Simulation summary

transition-state theory on r2SCAN+rVV10 run on a-MoO3 with 4.1 OH/nm² (Mo native oxide model), reaction O-H* + Ru(EtCp)(dmpd) → O-Ru(EtCp)* + Hdmpd (Ru(EtCp)(dmpd) = (2,4-dimethylpentadienyl)(ethylcyclopentadienyl)ruthenium), A = 1.46 nm², P = 10 Pa (remark: this method missed its lab check on sticking probabilities; an electron probably moves on adsorption; an upper limit; from a constrained structure, not a true saddle; its electronic state is in doubt; one patch of a glass that a learned potential made; the adsorbed molecule is an ion; with estimated vibrations) finished: Arrhenius activation energy of the reaction from the adsorbed state (250 °C) = 1.16 eV, log10 of the prefactor of the reaction from the adsorbed state in s⁻¹ (250 °C) = 11.8, log10 of the rate constant of the reaction from the adsorbed state in s⁻¹ (250 °C) = 0.7